formula, system, method, remark, "shortest As–Zr separation, defect charge -1 [Å]", magnitude of the As displacement from its lattice site for defect charge -1 [Å]
orthorhombic O₃PbZr, "As on the O site, 4e Wyckoff site with mixed coordination by zirconium (2) and lead (2), ⟨d⟩ = 2.33 Å over all neighbours", DFT-HSE06, this charge state isn't settled, 2.54, 0.04